[PW6B95-D3(BJ)//ωB97X-D3(BJ)] protolytic elimination of HCl from SiCl2I2 + HI to form SiClI3 in the gas phase: heat of reaction ΔH at 298 K = 12.5 kJ/mol
[ωB97M-V//ωB97X-D3(BJ)] the gas-phase reaction CoCp2 + C6H5OH → Co(OC6H5)Cp + CpH, second reactant: a molecular model of a phenolic hydroxyl; surface modeled: an oxidised carbon mask, or a resist (remark: not checked against measurements; a ground state's spin is unsure): heat of reaction ΔH at 298 K = 70.5 kJ/mol, reaction Gibbs energy Δ_rG at 100 °C and 1 bar = 60.1 kJ/mol, reaction Gibbs energy Δ_rG at 200 °C and 1 bar = 58.0 kJ/mol, reaction Gibbs energy Δ_rG at 300 °C and 1 bar = 56.1 kJ/mol, reaction Gibbs energy Δ_rG at 400 °C and 1 bar = 54.3 kJ/mol
[ωB97M-V//ωB97X-D3(BJ)] Rh(Me-amd)(CO)2 + CH3OH → RhH(Me-amd)(CH3O)(CO)2 (oxidative addition, gas phase), Me-amd: N,N'-dimethylacetamidinate (remark: this method missed its lab check on transition metals' reaction enthalpies; a species has a lower, rearranged form): heat of reaction ΔH at 298 K = 82.7 kJ/mol, reaction Gibbs energy Δ_rG at 100 °C and 1 bar = 148.6 kJ/mol, reaction Gibbs energy Δ_rG at 200 °C and 1 bar = 166.5 kJ/mol, reaction Gibbs energy Δ_rG at 300 °C and 1 bar = 184.1 kJ/mol, reaction Gibbs energy Δ_rG at 400 °C and 1 bar = 201.6 kJ/mol
[PBE0-D3(BJ)//ωB97X-D3(BJ)] gas-phase protonolysis of the In–Cp bond in CpIn by CH3OH, giving In(CH3O) + CpH: heat of reaction ΔH at 298 K = 74.0 kJ/mol
[r2SCAN-D4//ωB97X-D3(BJ)] gas-phase ligand exchange between SnCl2 and SiH2I2 to form SnClI and SiH2ClI (remark: not checked against measurements): heat of reaction ΔH at 298 K = -27.4 kJ/mol
[PBE0-D3(BJ)//ωB97X-D3(BJ)] gas-phase protolysis Ru(CH3)Cp(CO)2 + CH3CH2OH → Ru(CH3CH2O)Cp(CO)2 + CH4 (remark: the same calculation in ωB97M-V missed its lab check on transition metals' reaction enthalpies): heat of reaction ΔH at 298 K = 7.9 kJ/mol
[PBE0-D3(BJ)//ωB97X-D3(BJ)] Rh(Me-amd)(CO)2 + GeH4 → RhH(Me-amd)(GeH3)(CO)2 (oxidative addition, gas phase), Me-amd: N,N'-dimethylacetamidinate (remark: the same calculation in ωB97M-V missed its lab check on transition metals' reaction enthalpies): heat of reaction ΔH at 298 K = -14.8 kJ/mol
[ωB97M-V//ωB97X-D3(BJ)] protolytic elimination of HCl from IrCl(CO)3 + HI to form IrI(CO)3 in the gas phase (remark: this method missed its lab check on transition metals' reaction enthalpies): heat of reaction ΔH at 298 K = -33.5 kJ/mol, reaction Gibbs energy Δ_rG at 100 °C and 1 bar = -31.5 kJ/mol, reaction Gibbs energy Δ_rG at 200 °C and 1 bar = -30.7 kJ/mol, reaction Gibbs energy Δ_rG at 300 °C and 1 bar = -30.0 kJ/mol, reaction Gibbs energy Δ_rG at 400 °C and 1 bar = -29.2 kJ/mol
[r2SCAN-D4//ωB97X-D3(BJ)] gas-phase oxidative addition of CH4 to IrH(CO)3 to form IrH2(CH3)(CO)3 (remark: the same calculation in ωB97M-V missed its lab check on transition metals' reaction enthalpies): heat of reaction ΔH at 298 K = 2.5 kJ/mol
[ωB97M-V//ωB97X-D3(BJ)] gas-phase oxidative addition of CH3CH2I to Ir(CH2CHCH2)(CO)3 to form Ir(CH2CHCH2)(C2H5)I(CO)3 (remark: this method missed its lab check on transition metals' reaction enthalpies): heat of reaction ΔH at 298 K = -50.0 kJ/mol, reaction Gibbs energy Δ_rG at 100 °C and 1 bar = 14.2 kJ/mol, reaction Gibbs energy Δ_rG at 200 °C and 1 bar = 32.4 kJ/mol, reaction Gibbs energy Δ_rG at 300 °C and 1 bar = 50.6 kJ/mol, reaction Gibbs energy Δ_rG at 400 °C and 1 bar = 68.8 kJ/mol
[ωB97M-V//ωB97X-D3(BJ)] gas-phase ligand exchange between HfI4 and SiCl4 to form HfClI3 and SiCl3I (remark: not checked against measurements): heat of reaction ΔH at 298 K = 3.5 kJ/mol, reaction Gibbs energy Δ_rG at 100 °C and 1 bar = -7.8 kJ/mol, reaction Gibbs energy Δ_rG at 200 °C and 1 bar = -10.9 kJ/mol, reaction Gibbs energy Δ_rG at 300 °C and 1 bar = -14.0 kJ/mol, reaction Gibbs energy Δ_rG at 400 °C and 1 bar = -17.1 kJ/mol
[PBE0-D3(BJ)//ωB97X-D3(BJ)] protolytic elimination of C2H6 from GaH(C2H5)2 + H2 to form GaH2(C2H5) in the gas phase: heat of reaction ΔH at 298 K = -31.5 kJ/mol